YOF in Pnma / DFT (r2SCAN) / bulk elastic modulus 141 GPa